Computed values

DFT-PBEsol predicts that K2TlInO4 (P2/m) has a Debye temperature from elastic constants of 347.3 K. r2SCAN+D3(BJ) predicts that 1T-HfS2 (P-3m1) ([1-100]–[11-20] shear strain: +1.2%) has a strain energy per atom of 0.631 meV per atom and a stress in shear of 0.757 GPa. DFT-r2SCAN predicts that TaPt3 (Pm-3m) has a lowest optical phonon frequency at Γ (imaginary shown as negative) of 98.24 cm^-1. TASK gives Cd2SnSe2S2 (Fmm2) a calculated direct band gap of 2.564 eV. r2SCAN+rVV10 gives InVO4-III ([010]–[001] shear strain: +1.5%) a calculated band gap of 3.6 eV. DFT-r2SCAN predicts that Ba2InGaO5 (Ima2) (remark: doubtful) has an orientationally averaged electronic relative permittivity ε_r,∞ of 3.960 and a mean long-wavelength refractive index of 1.990. WC gives CaZn2Ga3 (P6/mmm) a DOS near E_F (about ±0.2 eV) of 0.377 states/eV per atom. DFT-r2SCAN predicts that Na3H2F (P-3m1) has a unit-cell edge length a of 3.333 Å, a lattice parameter c of 8.168 Å, a ρ of 1.901 g/cm^3, an avg. NN distance r_NN of 2.350 Å and a mean Na–neighbor distance (6 nearest neighbors) of 2.358 Å. DFT-r2SCAN gives lithium niobite (LiNbO2) (ε = -3% along [11-20], all other strain components zero) a strain energy per atom of 12.87 meV per atom and a longitudinal stress in uniaxial tension (+) or compression (−) of -14.93 GPa. As measured, HfO2 (P21/c) has a band gap of 5.7 eV (monoclinic). DD-r2SCANH predicts that monoclinic HfO2 (P21/c) has a calculated band gap of 6.5 eV. DFT-r2SCAN predicts that La2NiZn (Amm2) has a DOS near E_F (about ±0.2 eV) of 0.893 states/eV per atom and a Fermi velocity averaged over the Fermi surface of 2.475 10⁵ m/s. HSE06+BSE predicts that InAl2N3 (P-3m1) (uniaxial strain ε = +0.8% along [11-20]) has an index of refraction at 589 nm (excitons included) of 2.511. vdW-DF-C09 gives LaAg2Al3 (P6/mmm) a DOS near E_F (about ±0.2 eV) of 0.307 states/eV per atom. DD-r2SCANH+SOC gives SrBi2S4 (Cmcm) a calculated direct band gap of 0.911 eV. DFT-HSE06 gives NaAgF6 (R-3) a calculated band gap of 3.7 eV. DFT (LDA) gives Ta2Pb (I4/mmm) a DOS near E_F (about ±0.2 eV) of 0.420 states/eV per atom and a Fermi velocity averaged over the Fermi surface of 5.308 10⁵ m/s. DFT-r2SCAN predicts that KZn2AlO4 (I-42m) has a calculated band gap of 2.5 eV. HSE06+BSE predicts that FrLuS2 (P63/mmc) has an index of refraction at 589 nm (excitons included) of 2.446. HSE12 gives HfTaSi (Ima2) (remark: doubtful: it includes the strain energy of another functional's geometry) an energy relative to the P4/nmm phase of 17.17 meV per atom. BEEF-vdW gives SrPtSi2 (R-3m) a DOS near E_F (about ±0.2 eV) of 0.301 states/eV per atom and a Fermi velocity averaged over the Fermi surface of 6.830 10⁵ m/s. DFT-HSE06 predicts that SrZnSi (P63/mmc) has a heat of formation of -0.5 eV atom⁻¹. DFT-r2SCAN gives Pb2HgO2Cl2 (C2/m) a heat of formation of -1.2 eV atom⁻¹. DFT-PBEsol predicts that ZrNiSi2 (P4/nmm) has a room-temperature resistivity of 23 micro-ohm cm. M06-2X predicts that TiSi2C3 (P3m1) (under 15 GPa pressure) has a calculated direct band gap of 4.118 eV.